First-principles data

compound	symmetry	method	result
SrLaCuSe3	P21/m, #11	hybrid DFT (HSE06)	a 8.856 angstrom; b 4.191 angstrom; cell length c 9.118 angstrom; mass density 5.270 g/cm³; average nearest-neighbor distance 2.774 angstrom; ∠(a, c) of the conventional cell 101.1 deg
Ag8InGa2	Cm	optB88-vdW	electronic density of states near the Fermi level (within about 0.4 eV) 0.284 states/eV per atom